## Al<sub>4</sub>Se<sub>3</sub>S in P3m1, no. 156, +0.8% biaxial strain in the (0001) plane
PBE+D3(BJ) results
reciprocal of the direction-averaged inverse hole effective mass: 0.451 m0
E<sub>strained</sub> − E<sub>unstrained</sub>: 0.915 meV atom⁻¹
direction-averaged in-plane stress σ<sub>ip</sub> (positive for tension): 0.912 GPa

## Ge<sub>2</sub>STe in P4/mmm, no. 123, at 1.5 GPa
rVV10 results
volume: 24.5 Å3/atom

## Si<sub>3</sub>C<sub>2</sub>Ge in Imm2, no. 44, -1.6% uniaxial strain along [100]
PBEsol results
D(E) averaged from about 0.2 eV below to about 0.2 eV above E<sub>F</sub>: 0.131 states/eV per atom
uniaxial stress σ (positive in tension): -0.084 GPa

## CsFeBr4 in P4/mmm
PBEsol results
maximum local spin moment: 3.509 μ_B